Calculated properties

We ran PBEsol on the (101) facet of zirconium oxide (ZrO2) (space group P42/nmc) (film 5.9 angstroms in thickness) and found that its γ_surf is 1.12 J m-2. When ZrO2 (tetragonal, P42/nmc) is measured, the mean surface energy is 0.9 J/m² (powder, nanostructure, surface enthalpy, nanocrystalline, area from XRD crystallite size, oxide melt solution calorimetry).

We ran r²SCAN on lutetium tantalum niobium oxide (Lu2TaNbO8) (space group P2) and found that its E_form is -3.51 eV per atom.

We ran HSE06@PBE on the (010) facet of indium iodide (InI) (space group Cmcm) (film 12.4 angstroms in thickness) and found that its calculated band gap is 2.06 eV.

When the (111) facet of Cu (film 12.4 angstroms in thickness) is calculated with LDA, the average DOS within approximately ±0.2 eV of the Fermi level is 0.308 states/eV per atom.

We ran r²SCAN on the (10-10) facet of wurtzite AlP (film 16.7 angstroms in thickness) and found that its calculated band gap is 2.15 eV. In the lab, bulk AlP (F-43m) shows a band gap of 2.52 eV.

When Ti substituting for Hf (next to 6 C) in Hf4C3N (space group Pm-3m) (1 in 16) is calculated with PBEsol, the average DOS within approximately ±0.4 eV of the Fermi level is 0.199 states/eV per atom.

We ran PBE on P substituting for C in NbMo2CN2 (space group P3m1) (1 in 4) and found that its substitution energy is 1.03 eV.

We ran PBE on TiAl intermetallic (space group Pmmm) and found that its average DOS within approximately ±0.4 eV of the Fermi level is 0.996 states/eV per atom.

We ran rev-vdW-DF2 on I substituting for Se (next to 3 Mo) in TaMoSe4 (space group P-6m2) (1 in 16) and found that its average DOS within approximately ±0.4 eV of the Fermi level is 0.406 states/eV per atom.

We ran r²SCAN on the (100) facet of sodium aluminum germanide (NaAlGe) (space group P4/nmm) (film 6.3 angstroms in thickness) and found that its calculated band gap is 0.00 eV.

We ran PBEsol on the (0001) facet of dhcp Ag (film 11.8 angstroms in thickness) and found that its work function is 4.69 eV. Experiment gives Ag (phase not stated) a work function of 4.1 eV (adjusted value, contact potential).

We ran PBE+D3(BJ) on a free-standing 2D crystal of ordered GaTe0.5Se0.5 (space group P-3m1) (2 layers thick) and found that its cleavage energy Ecl is 0.28 J m-2.